[DD-r²SCAN] baddeleyite-type HfO2, Ir incorporated on the Hf sublattice, total magnetic moment 1 μB for q = -2 and 0 μB for q = -3 (remark: one charge is never the lowest (negative U); such values missed their lab check): E_rel (q = -2, from the q = -3 geometry) = 0.96 eV, mean number of phonons emitted (Huang–Rhys factor) on relaxing in charge state -2 from the charge -3 geometry = 33, effective phonon energy at charge -2, -2/-3 configuration coordinate = 22 meV, E_rel (q = -3, from the q = -2 geometry) = 1.10 eV, mean number of phonons emitted (Huang–Rhys factor) on relaxing in charge state -3 from the charge -2 geometry = 34, effective phonon energy at charge -3, -2/-3 configuration coordinate = 27 meV
[DD-r²SCAN] InGaZnO4 (space group P2/m), pair made of an O-site vacancy and interstitial H, cation-ordered model, O sublattice site surrounded by 1 Ga + 3 In at 2.15 Å on average, spin moment 0 μB at charge +3 and 1 μB at charge +2, higher-energy local minimum at charge +2 (remark: one charge is never the lowest (negative U); the pair isn't bound at some charges; an unsure charge correction; from an extrapolated curve; such values missed their lab check): E_rel (q = +2, from the q = +3 geometry) = 0.85 eV, mean number of phonons emitted (Huang–Rhys factor) on relaxing in charge state +2 from the charge +3 geometry = 34
[HSE06] beta-Si3N4, Se incorporated on the N sublattice, N site surrounded by 3 Si atoms averaging 1.73 Å away, m_tot(q = +1) = 0 μB, m_tot(q = 0) = 1 μB, q = +1 not in its ground-state configuration (remark: one charge is never the lowest (negative U); such values missed their lab check): E_rel (q = +1, from the q = 0 geometry) = 2.53 eV
[r²SCAN] alpha-Al2O3 (space group R-3c), P on O's site, net spin 1 μB at charge +4 and 0 μB at charge +3 (remark: it has rearranged away from the named sites; an unsure charge correction; such values missed their lab check): E_rel (q = +4, from the q = +3 geometry) = 1.63 eV, mean number of phonons emitted (Huang–Rhys factor) on relaxing in charge state +4 from the charge +3 geometry = 31, effective phonon energy at charge +4, +4/+3 configuration coordinate = 45 meV, E_rel (q = +3, from the q = +4 geometry) = 1.73 eV, mean number of phonons emitted (Huang–Rhys factor) on relaxing in charge state +3 from the charge +4 geometry = 29, effective phonon energy at charge +3, +4/+3 configuration coordinate = 52 meV
[DD-r²SCAN] α-quartz SiO2 (space group P3221), Nb on Si's site, net spin 2 μB at charge -1 and 1 μB at charge -2 (remark: such values missed their lab check): E_rel (q = -1, from the q = -2 geometry) = 4.09 eV
[HSE06] diamond cubic Si (space group Fd-3m), S on Si's site next to interstitial Ni, net spin 1 μB at charge +1 and 0 μB at charge 0, in a metastable form at charge +1 (remark: it has rearranged away from the named sites; such values missed their lab check): E_rel (q = +1, from the q = 0 geometry) = 0.20 eV, mean number of phonons emitted (Huang–Rhys factor) on relaxing in charge state +1 from the charge 0 geometry = 15, effective phonon energy at charge +1, +1/0 configuration coordinate = 14 meV, E_rel (q = 0, from the q = +1 geometry) = 0.22 eV, mean number of phonons emitted (Huang–Rhys factor) on relaxing in charge state 0 from the charge +1 geometry = 13, effective phonon energy at charge 0, +1/0 configuration coordinate = 17 meV
[HSE06] GaN, P incorporated on the N sublattice, total magnetic moment 1 μB for q = +1 and 0 μB for q = 0 (remark: from an extrapolated curve; such values missed their lab check): E_rel (q = +1, from the q = 0 geometry) = 0.32 eV, mean number of phonons emitted (Huang–Rhys factor) on relaxing in charge state +1 from the charge 0 geometry = 7.0
[r²SCAN] 4H-SiC (space group P63mc), Ni on Si's site, on the hexagonal site of Si, net spin 1 μB at charge +1 and 2 μB at charge 0 (remark: such values missed their lab check): E_rel (q = +1, from the q = 0 geometry) = 0.23 eV, mean number of phonons emitted (Huang–Rhys factor) on relaxing in charge state +1 from the charge 0 geometry = 3.9, effective phonon energy at charge +1, +1/0 configuration coordinate = 44 meV, E_rel (q = 0, from the q = +1 geometry) = 0.24 eV, mean number of phonons emitted (Huang–Rhys factor) on relaxing in charge state 0 from the charge +1 geometry = 3.9, effective phonon energy at charge 0, +1/0 configuration coordinate = 49 meV
[r²SCAN] zinc-blende SiGe (space group F-43m), Hg incorporated on the Si sublattice, ordered alloy, total magnetic moment 2 μB for q = 0 and 1 μB for q = -1 (remark: the spin is unsure; such values missed their lab check): E_rel (q = 0, from the q = -1 geometry) = 0.04 eV, mean number of phonons emitted (Huang–Rhys factor) on relaxing in charge state 0 from the charge -1 geometry = 2.7, effective phonon energy at charge 0, 0/-1 configuration coordinate = 15 meV, E_rel (q = -1, from the q = 0 geometry) = 0.05 eV, mean number of phonons emitted (Huang–Rhys factor) on relaxing in charge state -1 from the charge 0 geometry = 2.7, effective phonon energy at charge -1, 0/-1 configuration coordinate = 17 meV